DFT results

orthorhombic Gd3Ni5Al19 (Cmcm) by r²SCAN -> electrons per atom (filled shells, Al 3p) 2.2, band centre from the Fermi level (filled shells, Al 3p) -3.88 eV
hexagonal Y5In3S (P6_3/mcm) by r²SCAN -> nearest neighbours (Y–S) 2.77 Å, nearest neighbours (Y–In) 3.22 Å
tetragonal Hf4Ru5Ga (P4/mmm) by r²SCAN -> formation energy -0.8 eV per atom
tetragonal MgGaCrO4 (P4_122) by r2SCAN+U -> electron mass (in the ab plane) 0.65 m_e, electron mass (along c) 0.73 m_e
Er2NiAs2 (P63/mmc) by r²SCAN -> interband ε2 (0.5 eV) 1.5, interband ε2 (0.75 eV) 7.3, interband ε2 (1 eV) 15, interband ε2 (1.25 eV) 22, interband ε2 (1.5 eV) 18, interband ε2 (2 eV) 8.7
orthorhombic K3B3O4(OH)4·2H2O (Cmc2_1) by r²SCAN -> electron mass (along c) 0.52 m_e, electron mass (along b) 0.66 m_e, electron mass (along a) 0.72 m_e
CsPbPuCl6 (P1) by r2SCAN+rVV10 -> sizes of spin moments (with spin-orbit coupling, Pu) 4.53 μB, net spin moment (with spin-orbit coupling) 4.85 μB per formula unit
orthorhombic K5AsS4Br2 (Amm2) by r2SCAN+rVV10 -> mean Bader basin volume (K) 22.0 Å³, mean Bader basin volume (As) 14.5 Å³, mean Bader basin volume (S) 37.2 Å³, mean Bader basin volume (Br) 44.4 Å³